Simulation summary

When zinc oxide (ZnO) is calculated with DFT (PBEsol), the average electron effective mass is 0.13 mₑ. In experiments on it, the electron mass is 0.27 m_e (hexagonal, 300 K). We ran PBE+D3 on AlBN2 in R3m and found that its average electron effective mass is 0.42 mₑ.